Computed values

With DFT (r2SCAN), we obtain for In3GaSbAs3 (P3m1) a density of 5.503 g/cm³, an average distance from each atom to its closest neighbor of 2.605 Å, an a-axis lattice constant of 4.311 Å, a lattice parameter c of 14.26 Å and a mean distance d_avg of the 4 nearest atoms from the Sb site of 2.765 Å.

Calculations on AuSn (Fm-3m) with DFT (r2SCAN) yield a density of 11.38 g/cm³, an average distance from each atom to its closest neighbor of 2.845 Å, an a-axis lattice constant of 5.691 Å and a mean distance d_avg of the 13 nearest atoms from the Au site of 3.480 Å. As measured, AuSn (NiAs type, P63/mmc) has a density of 11.6 g/cm³.

Calculations on LuNa2GaS4 (I-4) with hybrid DFT (HSE06) yield a density of 3.313 g/cm³, an average distance from each atom to its closest neighbor of 2.449 Å, an a-axis lattice constant of 6.339 Å, a lattice parameter c of 10.45 Å and a mean distance d_avg of the 4 nearest atoms from the Na site of 2.798 Å.

Calculations on SrSc2O4 (Fd-3m) with DFT (r2SCAN) yield a density of 4.046 g/cm³, an average distance from each atom to its closest neighbor of 2.170 Å, an a-axis lattice constant of 9.256 Å and an average nearest-neighbor distance around Sr (CN = 4) of 2.326 Å. In the lab, SrSc2O4 (Pnma) shows a density of 4.59 g/cm³.

With DFT (r2SCAN), we obtain for K3Ag3P2 (R-3m) a density of 3.954 g/cm³, an average distance from each atom to its closest neighbor of 2.811 Å, an a-axis lattice constant of 5.930 Å, a lattice parameter c of 20.80 Å and a mean distance d_avg of the 2 nearest atoms from the Ag site of 2.456 Å.

Calculations on CaAgO2 (C2/m) with DFT (PBEsol) yield a density of 5.687 g/cm³, an average distance from each atom to its closest neighbor of 2.148 Å, an a-axis lattice constant of 6.785 Å, a unit-cell parameter b of 9.155 Å, a lattice parameter c of 3.384 Å and a β (conventional cell) of 91.22 deg.

With DFT (r2SCAN), we obtain for ordered Sn0.5Ge0.5 (P-3m1) a density of 5.475 g/cm³, an average distance from each atom to its closest neighbor of 2.626 Å, an a-axis lattice constant of 4.312 Å, a lattice parameter c of 7.208 Å and a mean distance d_avg of the 4 nearest atoms from the Sn site of 2.727 Å.

Calculations on Zr2CO (P4mm) with DFT (r2SCAN) yield a density of 6.947 g/cm³, an average distance from each atom to its closest neighbor of 2.277 Å, an a-axis lattice constant of 3.284 Å, a lattice parameter c of 14.00 Å and a mean distance d_avg of the 6 nearest atoms from the O site of 2.349 Å.

Calculations on ordered Sc0.2Ga0.8N (I-4m2) with DFT (r2SCAN) yield a density of 5.436 g/cm³, an average distance from each atom to its closest neighbor of 1.974 Å, an a-axis lattice constant of 3.239 Å, a lattice parameter c of 22.93 Å and a mean distance d_avg of the 4 nearest atoms from the Ga site of 1.964 Å.

Calculations on Co4HfV3 (Im-3m) with DFT (r2SCAN) yield a density of 9.034 g/cm³, an average distance from each atom to its closest neighbor of 2.568 Å, an a-axis lattice constant of 5.929 Å, an average nearest-neighbor distance around V (CN = 8) of 2.568 Å and an average nearest-neighbor distance around Hf (CN = 8) of 2.568 Å.

With DFT (r2SCAN), we obtain for Rh8CuAu (P4/m) a density of 12.95 g/cm³, an average distance from each atom to its closest neighbor of 2.640 Å, an a-axis lattice constant of 6.037 Å, a lattice parameter c of 3.814 Å, an average nearest-neighbor distance around Cu (CN = 12) of 2.668 Å and an average nearest-neighbor distance around Au (CN = 12) of 2.741 Å.

Calculations on Cu3Ag3Al2 (P-62m) with DFT (r2SCAN) yield a density of 8.112 g/cm³, an average distance from each atom to its closest neighbor of 2.608 Å, an a-axis lattice constant of 6.971 Å, a lattice parameter c of 2.764 Å and a mean distance d_avg of the 12 nearest atoms from the Cu site of 2.717 Å.

With DFT (r2SCAN), we obtain for Cu2In (I4/mmm) a density of 9.086 g/cm³, an average distance from each atom to its closest neighbor of 2.604 Å, an a-axis lattice constant of 3.189 Å, a lattice parameter c of 8.694 Å and a minimum nearest-neighbour distance for Cu of 2.532 Å.

With DFT (r2SCAN), we obtain for BaSrPt2Ni2 (Imm2) a density of 10.71 g/cm³, an average distance from each atom to its closest neighbor of 2.834 Å, an average nearest-neighbor distance around Sr (CN = 16) of 3.223 Å and an average nearest-neighbor distance around Ba (CN = 16) of 3.224 Å.

With DFT (r2SCAN), we obtain for Mg2MoPt3 (P4/mmm) a density of 13.14 g/cm³, an average distance from each atom to its closest neighbor of 2.748 Å, an a-axis lattice constant of 2.838 Å, a lattice parameter c of 11.45 Å and a mean distance d_avg of the 12 nearest atoms from the Mo site of 2.782 Å.

With DFT (r2SCAN), we obtain for Rb2SICl3Br2 (Fmm2) a density of 3.470 g/cm³, an average distance from each atom to its closest neighbor of 2.718 Å, an a-axis lattice constant of 10.44 Å, a unit-cell parameter b of 10.57 Å, a lattice parameter c of 10.34 Å and a mean distance d_avg of the 12 nearest atoms from the Rb site of 3.700 Å.